First-principles data

At the rev-vdW-DF2 level, Mo((CH3)3CN)2(CH3NCH2)(N(CH3)2) adsorbed on Si-terminated tetragonal MoSi2(112) shows a shortest bond from adsorbate Mo to surface Si of 2.99 Å, a shortest bond from adsorbate Mo to surface Mo of 3.15 Å, a shortest bond from adsorbate C to surface Si of 1.98 Å, a shortest bond from adsorbate N to surface Si of 1.85 Å, a longest Mo-N bond length within the adsorbate of 2.28 Å and a longest C-N bond length within the adsorbate of 1.50 Å.